r²SCAN on HSE06 geometries run on wurtzite ZnO (space group P63mc), N on O's site next to S on O's site, charge +2, spin 1/2, about C1 symmetry, nucleus: N with 1 S at 1.67 Å and 3 Zn at 2.05 to 2.09 Å, part of the defect and with the most spin (remark: in a test radical the isotropic part was over 25% off the all-electron value) finished: a_iso(¹⁴N) = 27.9 MHz, nitrogen-14 anisotropic hyperfine parameter (A∥ − a)/2 = 20.7 MHz
DD-RSH-CAM run on alpha-Bi₂Se₃, P interstitial finished: nearest-neighbour distance d_NN of P (neighbour: Se), charge +5 = 2.20 Å, nearest-neighbour distance d_NN of P (neighbour: Se), charge +3 = 2.28 Å, nearest-neighbour distance d_NN of P (neighbour: Se), charge +1 = 2.29 Å, nearest-neighbour distance d_NN of P (neighbour: Se), charge -1 = 2.21 Å
LAK on r²SCAN geometries run on In-Ga-Zn oxide (amorphous, 5:1:6 metal atomic ratio), O atom (bonded to 1 In and 3 Zn; 3.78 Å from the defect) at an O vacancy holding one H (charge +1; as H on metal; the missing O was bonded to 2 In and 2 Zn; nearest metals Zn at 1.7 Å, In at 2.0 Å, In at 2.6 Å, Zn at 2.8 Å and Zn at 3.0 Å) (remark: such values missed their lab check; a learned potential made the glass) finished: ¹⁷O quadrupolar coupling constant C_Q = -1.43 MHz
r²SCAN+rVV10 run on low-cristobalite SiO₂(101) (single-silanol coverage: 4.9 nm⁻²), band of the antisymmetric C-H stretch of CH2 bonded to C and O (the lower in wavenumber of 2 such; one mode per cell) at the reacting site after the step O-HfCl3* + glycol → O-HfCl2(OCH2CH2OH)* + HCl (earlier: HfCl4 binds at O-H and loses Cl as HCl), 1.6 nm² supercell (remark: the product may have lower forms) finished: average bond length for the stretching mode = 1.096 Å, interatomic force constant along the bond axis, from the Cartesian Hessian = 29.2 eV/Å²
PBEsol ΔSCF on r²SCAN+rVV10 geometries run on clean (010)-oriented NiSi surface (Pnma convention, b shorter than a and c), C atom (bonded to N and 3 C; C-N 1.49 Å, C-C 1.53 Å) of intact adsorbed SiH2(NHtBu)2, at a coverage of 0.44/nm² (remark: its lab check passed, but had no case like this; the thin slab distorts; the surface is metastable, as it has a lower form) finished: E_B(C 1s) (E_F = 0, calibrated to one experimental line) = 286.56 eV
r²SCAN+rVV10 run on amorphous InGaZnO₄ slab bearing 6.9 OH per square nanometer of surface, loss peak (mostly the O-H stretch of hydrogen-bonded OH bonded to Hf and In) in the infrared difference spectrum (after less before, reacting groups only, field normal to the surface, 20 cm-1 line width) of the step O-HfCl3* + H2O → O-HfCl2(OH)* + HCl (earlier: HfCl4 binds at O-H and loses Cl as HCl), 1.2 nm² supercell (remark: not checked against measurements; one small patch, and a learned potential made the glass; other bonds also changed, which the equation doesn't show; the product may have lower forms) finished: equivalent single-line IR intensity of the bleach (peak-height basis, per cell) = 410 km/mol
PBEsol ΔSCF on r²SCAN+rVV10 geometries run on clean monoclinic HfO₂(-111) surface, N atom (bonded to 3 F, and to Hf of the surface) of intact adsorbed NF3, at a coverage of 0.76/nm² (remark: not checked against measurements; at best metastable, as a reacted form is lower; less sure, as electrons probably drifted into a level that the hole pulls down) finished: N 1s binding energy shift relative to N bonded to 3 F in gas-phase NF₃ = -1.63 eV
r²SCAN run on Cu substituting for Ir at the IrAl(110)/Ta-terminated WC-type TaN(0001) coincidence interface, on the most strongly compressed Ir site, 1.14 nm²/solute, 9:16 matched surface cells, rotated 5.9°, TaN strained by -0.4%/-4.2% (remark: not checked against measurements; an idealized interface, with no sites tried inside the TaN) finished: E_seg vs. substitutional solute in bulk IrAl (E_seg < 0: segregation favored) = 0.51 eV
optB88-vdW//rev-vdW-DF2 run on Zr(cyclo[CCHCHCHCH])CpCl2 adsorbed on Al-terminated D023-ZrAl3(110) (remark: the same calculation in rev-vdW-DF2 missed its lab check) finished: reaction energy to form it from solid zirconium and gaseous CH₄, HCl and H₂ = 5.23 eV
rev-vdW-DF2 run on rhenium ad-atom on a single freestanding sheet of 2H-phase MoS₂ (remark: the same atoms are lower as another defect; such values missed their lab check) finished: ε(+2/+1) − E_v = -0.78 eV, E_c − ε(+2/+1) = 2.51 eV, (+2/+1) charge transition level relative to the vacuum level = -6.94 eV, ε(+1/0) − E_v = 0.55 eV, E_c − ε(+1/0) = 1.17 eV, (+1/0) charge transition level relative to the vacuum level = -5.61 eV
RPBE//rev-vdW-DF2 run on reaction AlH3(N(CH3)3)* → AlH3* + N(CH3)3* on Al-terminated Al3Ta(110) precovered with 17.9 Ta per nm², 1.4 nm² surface supercell (remark: further bonds break past the saddle) finished: E_TS relative to the gas-phase reactant = -2.26 eV, ΔE_TS relative to the clean surface (gas-phase reference for both) = -1.97 eV
rev-vdW-DF2 run on bare tetragonal SrTiO3(001), TiO2-ended, ordered monolayer of the thiol C8H18S (R-SH → RS* + H*, R = octyl, H* on a surface anion), 4.95 molecules/nm², 3 per cell (remark: protons moved, so the layer isn't quite the equation's product) finished: number of gauche torsions along the tails, N_g = 0 per cell, mean count of surface attachment bonds = 1 per molecule, average adsorbate–substrate bond length d(S–Ti) = 2.47 Å
ωB97M-V/SMD//B3LYP-D4 run on GeH(GeH₃)(OH)-GeH₃ + H2O + H₃O⁺ in water, Ge-Ge bond cleavage by acid hydrolysis (cluster model of germanium), adduct-free direct pathway, 1 M etchant, 3 added explicit waters (remark: this method missed its lab check; probably too high, as the hydronium must stay beside the bond) finished: Gibbs free energy of association of the separated reactants into the reactant complex at 25 °C = 17.7 kJ mol⁻¹, free-energy level of the transition state relative to the separated reactants, Ge-O bond making with Ge-Ge scission and H transfer, 25 °C = 168.7 kJ mol⁻¹, free energy of the product complex with respect to the isolated reactants at 25 °C = 21.8 kJ mol⁻¹
HSE run on an O vacancy near the interface of SiO2 on the polar faces of 4H-SiC, 2.6 Å into the amorphous SiO2 from interface 1, the Si face, (0001), of 4H-SiC against SiO2 (remark: one site in one model; shallow levels aren't counted) finished: equilibrium charge state for E_F = E_VBM of 4H-SiC = 2 e, stable charge state at the CBM of 4H-SiC = 0.00 e
LAK + Landauer transport run on Si_Al at the Σ5(210)[001] STGB in NiAl (CsCl structure), solute concentration per unit boundary area: 1.36 nm⁻² (remark: the same calculation in r2SCAN missed its lab check on pure metals' clean boundaries; may not be converged) finished: segregation-induced change in GB specific resistance = 0.035 fΩ m², specific resistance = 0.887 fΩ m², electron reflection coefficient R (mean) = 47.4 %, Landauer conductance per unit cross-sectional area = 0.5341 ×10¹⁵ S/m²
LAK on r²SCAN geometries run on amorphous In-Zn oxide (In:Zn = 1:5), Zn atom (bonded to 4 O at 1.94 to 2.00 Å), defect-free, quenched sample 5 (remark: such values missed their lab check; a learned potential made the glass) finished: electric quadrupole interaction constant C_Q(⁶⁷Zn) = 22.7 MHz
RPBE on r²SCAN geometries run on excess Zn atom in non-crystalline Ru₅₀Ta₅₀, optimized from starting points in the largest free-volume pockets, avg. over sites (remark: not checked against measurements; a learned potential made the glass) finished: solution energy relative to bulk Zn = 0.37 eV
r²SCAN-D4/SMD//B3LYP-D4 run on Si–C bond-breaking reaction of SiF₃-CH₂SiH₃ (a cluster modeling SiC or SiCO) with NH₂O⁻ in water, 3 additional explicit H₂O, etchant at 1 mol L⁻¹, associative reaction path (remark: this method missed its lab check; the change with temperature is unreliable) finished: log10 of the Eyring rate constant per bond (s⁻¹) at 80 °C and 1 M etchant = -5.7
ωB97X-D3(BJ) run on the reactant complex of the gas-phase ligand exchange WH2Cl3 + SiH4 → WH3Cl2 + SiH3Cl, doublet finished: distance between the Si and Cl atoms that become bonded in the reaction = 3.19 Å, MBO of the Si–Cl bond that forms in the reaction = 0.06
r²SCAN+rVV10 run on single quintuple layer of Ga₂Se₂Te in the α-In₂Se₃ type with Se-Ga-Se-Ga-Te atomic sheets from the bottom, polar form with its fourfold metal at the bottom, uniform polarization reversal at fixed lattice, starting from fourfold metal below and sixfold above, s = path length over all atoms (remark: not checked against measurements; the gap closes away from the polar form, so it's sensitive to the k-mesh) finished: energy relative to the starting structure at path length s = 0.39 Å = 1.1 meV per 5-atom cell, energy relative to the starting structure at path length s = 0.73 Å = -0.20 meV per 5-atom cell, energy relative to the starting structure at path length s = 1.08 Å = -4.2 meV per 5-atom cell, energy relative to the starting structure at path length s = 1.44 Å = -12.6 meV per 5-atom cell, energy relative to the starting structure at path length s = 1.8 Å = -20.2 meV per 5-atom cell, energy relative to the starting structure at path length s = 2.21 Å = -18.2 meV per 5-atom cell
r²SCAN run on H at the Σ11 (113)[1-10] symmetric tilt grain boundary in fcc Ag, most stable site, one solute atom per 0.70 nm² finished: shortest H-Ag distance from the solute = 1.99 Å, QTAIM charge of the H solute = -0.21 e, atomic volume of the H solute (Voronoi) = 10.5 Å^3
HSE06 on r²SCAN geometries run on In-Ga-Zn oxide (amorphous, 2:1:2 metal atomic ratio), O atom (bonded to 1 In and 2 Ga; 3.11 Å from the defect) at an O vacancy (charge +2; the missing O was bonded to 3 In and 1 Zn; nearest metals Zn at 2.0 Å, In at 2.2 Å, In at 2.6 Å, Zn at 2.8 Å and In at 3.2 Å) (remark: such values missed their lab check; a learned potential made the glass) finished: ¹⁷O quadrupolar coupling constant C_Q = 4.91 MHz
GGA-PBEsol run on wurtzite AlN with Be on 8.33% of the cation sites and Zr on 8.33% of the cation sites, stress-free, one quasi-random Al40Be4Zr4N48 cell, uniform polarization reversal through the layered hexagonal structure (remark: not checked against measurements) finished: ferroelectric switching barrier = 145.4 meV per formula unit, energy of the polarization-reversed state with respect to the starting state, for a fixed dopant arrangement = -5.1 meV per formula unit, ½ΔP on switching, c-axis component = 125.2 μC/cm2
PBE0-D3(BJ) on r²SCAN+rVV10 geometries run on hydrogenated amorphous silicon, with 10% H (modelled as H12Si108), reaction Si-Si + HBr → Si-Br + H-Si of one molecule with one Si-Si bond, at one 2.35 Å bond picked as typical, with the attacked Si bonded to 4 Si, and the leaving Si to 4 Si at angles of 98°, 100° and 102° to the bond (remark: the same calculation in r2SCAN+rVV10 missed its lab check on reaction energies; a learned potential made the glass; some cells of the glass have a lower form; the molecule splits at another bond first) finished: energy change on reaction, starting from the free gas and the gas-free glass (negative when favoured) = 1.56 eV
HSE run on In-Ga-Zn oxide (amorphous, 3:2:1 metal atomic ratio), O vacancy holding one H (charge 0; as H on metal; the missing O was bonded to 4 In; nearest metals In at 2.1 Å, In at 2.1 Å, In at 2.1 Å, In at 2.6 Å and In at 2.9 Å) (remark: not checked against measurements; a learned potential made the glass; a separate and much higher structure than the next lower charge's; it may ionize in a larger cell) finished: energy measured from the midpoint of the two neighbouring charge states' energies (never thermodynamically stable if positive) = 2.49 eV
HSE run on Si, defect pair of Se on a lattice site and Te on a lattice site, N↑ − N↓ equivalent to 0 μB at q = +2 and 1 μB at q = +1 (remark: such values missed their lab check) finished: lattice relaxation energy in charge state +2, starting from the relaxed structure of charge state +1 = 0.04 eV, Huang–Rhys S of the final charge state +2 after a vertical transition at the geometry of charge state +1 = 2.1, effective phonon energy at charge +2, +2/+1 configuration coordinate = 18 meV, lattice relaxation energy in charge state +1, starting from the relaxed structure of charge state +2 = 0.03 eV, Huang–Rhys S of the final charge state +1 after a vertical transition at the geometry of charge state +2 = 2.0, effective phonon energy at charge +1, +2/+1 configuration coordinate = 18 meV
optB86b-vdW on r²SCAN geometries run on ZrSi₂ (space group Cmcm), Cr interstitial (remark: not checked against measurements) finished: solution energy of Cr relative to bulk Cr = 0.45 eV
DFT-LDA run on HfO₂:(Sc,V) in the polar Pca2₁ phase, on 3.12% and 3.12% of cation sites respectively, stress-free, one SQS (Hf₃₀ScVO₆₄), homogeneous switching, polar layers become spacers and spacers become polar (remark: the same calculation in r2SCAN+rVV10 missed its lab check; another path to the same state is lower; real films switch at far lower fields) finished: theoretical intrinsic coercivity from the steepest slope of the polarization-reversal path, forward = 19.2 MV/cm, intrinsic coercive field from the maximum slope of the switching path, backward = 19.6 MV/cm
GGA-PBEsol run on single Co adatom on Cu(111) with W in a quarter of its top layer (remark: the adatom is metastable, as it's lower once it enters or rearranges the surface; functionals disagree on its spin; the added element's arrangement is assumed) finished: energy change on exchange with a surface atom = -1.160 eV
r²SCAN+rVV10 run on amorphous-phase As₂Se₃, reaction Se-Se + H2O → Se-OH + H-Se of one molecule with one Se-Se bond, d(Se–Se) = 2.36 Å for a single typical bond, attacked Se: 1 Se, 1 As, leaving Se: 1 Se, 1 As, 108° to the bond (remark: a learned potential made the glass; the highest of 2 saddles) finished: computed zone-center band gap of the transition-state supercell = 1.31 eV
r²SCAN+rVV10 run on unpassivated germanium (100) in the p(2×2) tilted-dimer structure, C atom (in C2H5; bonded to 3 H and C) of reacted AlEt3 (split into C4H10Al (on Ge) and C2H5 (on Ge)), at a coverage of 0.78/nm² (remark: other products may be lower) finished: r(C-H) = 1.09 Å, length of the C–C bond = 1.52 Å, vertical distance above the highest heavy atom of the adsorbate-free surface = 1.6 Å
RPBE ΔSCF on r²SCAN+rVV10 geometries run on clean Al(111) surface, C atom (in C11H10Co2O5; bonded to H, C and 2 Co) of the adsorbed product of the step CCTBA → CO* + C11H10Co2O5* (CCTBA dissociates at its Co-C bond), at a coverage of 0.91/nm² (remark: its lab check passed, but had no case like this; the product may have lower forms; a charge-transfer final state, so the main line may lie higher) finished: E_B(C 1s) (E_F = 0, calibrated to one experimental line) = 284.24 eV